Calculated properties

HSE12s run on HfFe4Ge2(100) surface (P4_2/mnm, #136), thickness t = 6.9 Å (remark: doubtful: it includes the strain energy of another functional's geometry) finished: surface energy = 1.21 J/m²
WC+SOC run on Mg4TeS3 (Amm2) finished: hole mass (harmonic mean over directions) = 0.533 m_e
DFT (PBEsol) run on SrAg2AlSe4 (I222), (001) surface, 3.9 Å film finished: work function = 5.51 eV
N12 run on Cu2Cr3TaS8 (P2/m, #10), cobalt incorporated on the copper sublattice, sublattice concentration 1/4 (remark: not the ground state; doubtful: it includes the strain energy of another functional's geometry) finished: substitution energy = 0.21 eV
DFT (r2SCAN) run on In2GaAlSb4 (P-4m2, #115), thallium incorporated on the indium sublattice (site 2 of 3), sublattice concentration 1/8 finished: lattice constant a = 4.496 Å, lattice constant c = 25.48 Å, mean distance from the doped site to its 4 nearest neighbours = 2.855 Å, change in volume per atom = 0.353 %
hybrid DFT (HSE06) run on In5GaP6 (C2) finished: shortest distance between two atoms = 2.390 Å
hybrid DFT (HSE06) run on 3R-silver indium oxide, tellurium incorporated on the silver sublattice, 14.3% Te doping (remark: doubtful: the run may have ended in a false, metastable or unconverged electronic or spin state) finished: calculated widest gap near the Fermi level = 0.408 eV, calculated gap between filled and empty levels = 0.000 eV [expt.: undoped AgInO2 (α, delafossite, R-3m): band gap = 1.9 eV]
HSEsol run on Ca2MgAg3(10-10) surface (P-3m1, #164), thickness t = 8.7 Å (remark: doubtful) finished: density of states within about 0.2 eV of the Fermi level = 0.489 states/eV per atom
DFT (PBEsol) run on Fe3Pt4Ni2 (C2/m) finished: net magnetic moment = 1.24 μB per atom
hybrid DFT (HSE06) run on MoCo2Al (P4/mmm, #123) finished: density of states within about 0.4 eV of the Fermi level = 0.256 states/eV per atom
DFT (PBEsol) run on Ag2ZnSiO4 (I-4, #82) (remark: doubtful: the cell is unstable against strain in DFT) finished: elastic constant C11 = 120.9 GPa, elastic constant C12 = 148.7 GPa, elastic constant C13 = 106.3 GPa, elastic constant C33 = 128.1 GPa, elastic constant C44 = -24.70 GPa
SCAN+rVV10 run on cubic perovskite cesium strontium fluoride, potassium incorporated on the strontium sublattice, sublattice concentration 1/8 finished: net spin moment of the cell = 0.998 μB, largest spin moment on one atom = 0.146 μB
hybrid DFT (HSE06) run on MoPd2Ge3 (Pmc2_1, #26) finished: density of states within about 0.4 eV of the Fermi level = 0.235 states/eV per atom
optPBE-vdW run on PbZnTe2, 2D sheet (remark: doubtful) finished: ionization potential = 5.68 eV
BLYP run on Co2AlSi2 (P-3m1, #164), antimony incorporated on the aluminum sublattice, sublattice concentration 1/6 (remark: doubtful: it includes the strain energy of another functional's geometry) finished: substitution energy = 3.12 eV
hybrid DFT (HSE06) run on V13Mo3 (Amm2), neutral Mo vacancy (next to 3 Mo and 11 V), 32-atom cell, Mo-rich (remark: doubtful: it includes the strain energy of another functional's geometry) finished: formation energy = 3.09 eV